r²SCAN+rVV10 predicts that TaNBrCl (space group C2/m) has an enthalpy of formation of -1.33 eV/atom.

r2SCAN meta-GGA gives Lu₂Zr₁₁C₁₂ (space group R3̄m) a D_calc of 7.16 g/cm^3, a decomposition energy ΔEd (compound minus competing phases) of 0 meV per atom, a cohesive energy of 7.45 eV/atom and an electronic DOS g(EF) of 0.19 per eV per atom.

r2SCAN meta-GGA predicts that SrCa₃Ni₁₃ (space group R3m) has an enthalpy of formation of -0.02 eV/atom.

r2SCAN meta-GGA gives a neutral N vacancy in W2N (space group P63/mmc) (N-rich) an E_f of 3.32 eV.

r²SCAN+rVV10 predicts that KBe₆I₁₃ (space group R3̄) has an enthalpy of formation of -0.68 eV/atom.

r2SCAN meta-GGA predicts that CaBeBCN (space group P4/mbm) has a compression modulus of 132 GPa.

r2SCAN meta-GGA gives Ag₂₄Si₇BO₃₂ (space group R3) a compression modulus of 105 GPa.

r2SCAN meta-GGA predicts that Ca₃Y₂Ge₅ (space group Cmcm) has a D_calc of 4.63 g/cm^3, a decomposition energy ΔEd (compound minus competing phases) of 9 meV per atom, a cohesive energy of 4.22 eV/atom and an electronic DOS g(EF) of 0.35 per eV per atom.

HSEsol gives Cs₁₆Ag₈Bi₇IBr₄₈ (space group I4/m) a volume per atom of 35.1 A^3/atom.

r2SCAN meta-GGA predicts that ferric arsenate (space group C222₁) has a net magnetic moment μ of 0.00 μB per atom.

HSE06 hybrid DFT predicts that ZnAl₂SiAs₄ (space group Pmn2₁) has a volume per atom of 22.3 A^3/atom.

r2SCAN meta-GGA gives NaTaSiO₅ (space group C2/c) a volume per atom of 12.2 A^3/atom.

DFT (PBEsol) gives Ba₂WRe₂O₁₂ (space group C2/c) a D_calc of 5.64 g/cm^3 and a decomposition energy ΔEd (compound minus competing phases) of 20 meV per atom.

r2SCAN meta-GGA predicts that NaInH4 (space group Cmcm) has a net magnetic moment μ of 0.00 μB per atom.

r2SCAN meta-GGA gives AgAuAl₂O₄ (space group P2/m) a compression modulus of 183 GPa.

r²SCANh gives Hg4SeS3 (space group Pmn21) a volume per atom of 26.6 A^3/atom.